Computed values

tetragonal YAl₆ intermetallic in P4/nbm, neutral native yttrium interstitial, 28-atom host supercell; GAM; near-Fermi-level density of states (DOS, window half-width ≈ 0.4 eV): 0.391 states/eV per atom